Computed values

formula & symmetry & case & method & activation barrier E$_a$ for dissociative adsorption of H$_2$O(g) calculated with the r2SCAN functional [eV] & r2SCAN E$_{act}$ for H$_2$O_ads dissociation [eV] & transition-state (TS) energy for H$_2$O splitting at the r2SCAN level [eV] & ΔE$_{ads}$ of undissociated H$_2$O at the r²SCAN level [eV] & DFT-r2SCAN energy of side-by-side H$_2$O dissociation products [eV] \\
\hline
InIrSn & P4/nmm, No. 129 & (101) facet & r²SCAN & 0.31 & 0.72 & 0.31 & -0.41 & -0.14 \\